DFT results

bare Mo(110), reaction Al(iBu)3 → C12H26Al* + H* (by C-H scission; Al(iBu)3 = triisobutylaluminium) at a full inhibitor layer of butanethiol (bound by BuSH → C4H9S* + ½ H2; 5.9 per nm²), less one molecule per cell,, 1.54 nm² cell
functional: r²SCAN+rVV10
remark: an unconfirmed saddle
transition-state C–H distance (reacting atoms): 1.62 angstrom
transition-state H–Mo distance (reacting atoms): 2.13 angstrom
transition-state C–Mo distance (reacting atoms): 2.49 angstrom

pristine Cu(111), reaction Hf(NMe2)4 → C8H23HfN4* + H* (by C-H scission; Hf(NMe2)4 = tetrakis(dimethylamido)hafnium) at a full inhibitor layer of 1,3-diisopropylimidazol-2-ylidene (bound by IiPr → IiPr*; 1.3 per nm²), less one molecule per cell,, 1.48 nm² supercell
functional: r²SCAN+rVV10
remark: an unconfirmed saddle
transition-state C–H distance (reacting atoms): 1.67 angstrom
transition-state H–Cu distance (reacting atoms): 1.79 angstrom
transition-state C–Cu distance (reacting atoms): 2.86 angstrom

clean TiN (100) facet, reaction Mo(cht)(CO)3 → C10H7MoO3* + H* (by C-H scission, on the surface's metal atoms; Mo(cht)(CO)3 = tricarbonyl(cycloheptatriene)molybdenum) at a full inhibitor layer of 3-hexyne (bound by hexyne → C6H9* + ½ H2; 2.8 per nm²), 1.78 nm² supercell
functional: r²SCAN+rVV10
transition-state C–H distance (reacting atoms): 1.82 angstrom
transition-state H–Ti distance (reacting atoms): 1.99 angstrom
transition-state C–Ti distance (reacting atoms): 3.71 angstrom

pristine Ru(0001), reaction HfCp2Me2 → C12H15Hf* + H* (by C-H scission; HfCp2Me2 = bis(cyclopentadienyl)dimethylhafnium) at a full inhibitor layer of 3-hexyne (bound by hexyne → C6H9* + ½ H2; 3.2 per nm²), 1.57 nm² supercell
functional: r²SCAN+rVV10
remark: the inhibitors move aside, over an unknown barrier
transition-state C–H distance (reacting atoms): 1.49 angstrom
transition-state H–Ru distance (reacting atoms): 1.65 angstrom
transition-state C–Ru distance (reacting atoms): 2.13 angstrom

pristine W(110), reaction Ru(tmm)(CO)3 → C7H5O3Ru* + H* (by C-H scission; Ru(tmm)(CO)3 = tricarbonyl(trimethylenemethane)ruthenium) at a full inhibitor layer of aniline (bound by aniline → C6H6N* + ½ H2; 2.7 per nm²), less one molecule per cell,, 1.48 nm² supercell
functional: r²SCAN+rVV10
transition-state C–H distance (reacting atoms): 1.72 angstrom
transition-state H–W distance (reacting atoms): 1.77 angstrom
transition-state C–W distance (reacting atoms): 2.13 angstrom

pristine Pt(111), reaction Hf(NMe2)4 → C8H23HfN4* + H* (by C-H scission; Hf(NMe2)4 = tetrakis(dimethylamido)hafnium) at a full inhibitor layer of butanal (bound by butanal → C4H7O* + ½ H2; 5.4 per nm²), less one molecule per cell,, 1.67 nm² supercell
functional: r²SCAN+rVV10
remark: the reference layer relaxed to a lower form
transition-state C–H distance (reacting atoms): 1.63 angstrom
transition-state H–Pt distance (reacting atoms): 1.67 angstrom
transition-state C–Pt distance (reacting atoms): 3.76 angstrom

NiSi(010) without adsorbates, in the Pnma convention that takes b as the shortest axis, reaction Hf(NMe2)4 → C8H23HfN4* + H* (by C-H scission; Hf(NMe2)4 = tetrakis(dimethylamido)hafnium) at a full inhibitor layer of butanethiol (bound by BuSH → C4H9S* + H*; 4.4 per nm²), 1.13 nm² supercell
functional: r²SCAN+rVV10
remark: the slab has a lower form
transition-state C–H distance (reacting atoms): 1.96 angstrom
transition-state H–Si distance (reacting atoms): 2.34 angstrom
transition-state C–Si distance (reacting atoms): 3.42 angstrom

pristine Ir(111), reaction Ru(tmm)(CO)3 → C7H5O3Ru* + H* (by C-H scission; Ru(tmm)(CO)3 = tricarbonyl(trimethylenemethane)ruthenium) at a full inhibitor layer of (dimethylamino)trimethylsilane (bound by SiMe3(NMe2) → SiC5H14N* + ½ H2; 1.9 per nm²), less one molecule per cell,, 1.59 nm² supercell
functional: r²SCAN+rVV10
remark: other bonds change too
transition-state C–H distance (reacting atoms): 1.45 angstrom
transition-state H–Ir distance (reacting atoms): 1.65 angstrom
transition-state C–Ir distance (reacting atoms): 2.19 angstrom

pristine Rh(111), reaction Ru(tmm)(CO)3 → C7H5O3Ru* + H* (by C-H scission; Ru(tmm)(CO)3 = tricarbonyl(trimethylenemethane)ruthenium) at a full inhibitor layer of aniline (bound by aniline → C6H6N* + ½ H2; 3.0 per nm²), 0.99 nm² supercell
functional: r²SCAN+rVV10
remark: r2SCAN+rVV10's magnetism here may be an artefact
transition-state C–H distance (reacting atoms): 1.67 angstrom
transition-state H–Rh distance (reacting atoms): 1.57 angstrom
transition-state C–Rh distance (reacting atoms): 2.07 angstrom